DFT results

Within B2GP-PLYP-D3(BJ)//ωB97X-D3(BJ), the gas-phase dissociative ionization e⁻ + Mo(O)EtCl → MoOCl⁺ + C2H5 + 2 e⁻ (remark: not checked against measurements; a ground state's spin is unsure) is found to have a 0 K thermochemical threshold energy of 10.94 eV.
the gas-phase dissociative ionization e⁻ + Se(NEtMe)(OH) → Se(OH) + NEtMe⁺ (rearranged) + 2 e⁻ was studied in ωB97M-V//ωB97X-D3(BJ) (remark: not checked against measurements), where its 0 K thermochemical threshold energy equals 7.38 eV.
Within PBE0-D3(BJ)//ωB97X-D3(BJ), the gas-phase dissociative electron attachment e⁻ + HfMeCl → HfMe⁻ + Cl (remark: not checked against measurements) is found to have a 0 K thermochemical threshold energy of 4.99 eV.
Within r2SCAN-D4//ωB97X-D3(BJ), the gas-phase dissociative electron attachment e⁻ + SiMe2(SiMe3) → SiMe(SiMe3) + CH3⁻ (remark: not checked against measurements) is found to have a 0 K thermochemical threshold energy of 3.17 eV.
the gas-phase dissociative electron attachment e⁻ + AlMe2(tBu) → AlMe2 + tBu⁻ was studied in PBE0-D3(BJ)//ωB97X-D3(BJ) (remark: not checked against measurements), where its 0 K thermochemical threshold energy equals 2.97 eV.
the reaction AsOBr(g) + e⁻ → AsO(g) + Br⁻(g) was studied in ωB97M-V//ωB97X-D3(BJ) (remark: not checked against measurements), where its 0 K thermochemical threshold energy equals -0.47 eV.
ion-pair production in the gas phase (e + IrCl(NH2) → Ir(NH2)⁺ + Cl⁻ + e) was studied in r2SCAN-D4//ωB97X-D3(BJ) (remark: not checked against measurements; a ground state's spin is unsure), where its 0 K thermochemical threshold energy equals 8.59 eV.
the gas-phase dissociative ionization e⁻ + FeCp → Fe⁺ + Cp + 2 e⁻ was studied in r2SCAN-D4//ωB97X-D3(BJ) (remark: not checked against measurements; a ground state's spin is unsure), where its 0 K thermochemical threshold energy equals 10.64 eV.